DFT results

compound  space group  case  theory  result
orthorhombic GeHoPd  #44  -  r²SCAN  mean Bader atomic volume of holmium 15.9 Å³; mean Bader atomic volume of palladium 21.4 Å³; mean Bader atomic volume of germanium 20.0 Å³
tetragonal RhRu2Y5  #140  -  r²SCAN  formation energy from the elements -0.42 eV per atom
MgZn3Sb3  R-3  -  r²SCAN  3d orbital population per Zn atom (occupied states) 10; Zn 3d-band center vs. E_F (occupied states) -7.32 eV; 5s orbital population per Sb atom (occupied states) 1.8; Sb 5s-band center vs. E_F (occupied states) -9.13 eV; 5p orbital population per Sb atom (occupied states) 4.4; Sb 5p-band center vs. E_F (occupied states) -2.41 eV
orthorhombic B2Rh3  #43  -  r²SCAN  formation energy from the elements -0.33 eV per atom
monoclinic ScSe4Ti2  #12  -  r²SCAN  elastic stiffness C11 119 GPa; elastic stiffness C12 38.6 GPa; elastic stiffness C13 42.8 GPa; elastic stiffness C22 125 GPa; elastic stiffness C23 36.9 GPa; elastic stiffness C33 122 GPa
monoclinic Ce2Na2NpS6  #12  -  r2SCAN+rVV10  minimum Np–S interatomic distance 2.69 Å; minimum Ce–S interatomic distance 2.82 Å; minimum Na–S interatomic distance 2.91 Å
Cu6SnSi  Pmm2  -  r²SCAN  intensity reflection coefficient at 450 nm 58 %; intensity reflection coefficient at 550 nm 52 %; intensity reflection coefficient at 633 nm 41 %; intensity reflection coefficient at 650 nm 39 %
tetragonal HfIn5Ti4  #123  -  r²SCAN  Ti-projected spin moment magnitude from a calculation with spin-orbit coupling 0.87 μB
tetragonal IrLaP2Ru  #129  -  r²SCAN  CIE 1976 lightness 71; a* (CIELAB colour) -2; b* value -2; CIELAB chroma 3
tetragonal IrMn3Rh12  #123  193Ir Mössbauer parameters  r²SCAN  Ir isomer shift relative to Ir metal 0.75 mm/s
C10H12Cl4MnN2  P-1  -  r2SCAN+rVV10  energy above the convex hull 176 meV atom⁻¹; E_coh per atom 4.59 eV per atom; mass density 1.65 g/cm³
La2SiO4I2  P-1  -  r2SCAN + SOC  valence-band spin-splitting energy 0.00 meV; valence-band spin-splitting strength α_v 0.00 eV Å; conduction-band spin splitting Δ_c 0.00 meV; SOC-induced spin-splitting parameter α (conduction band) 0.00 eV Å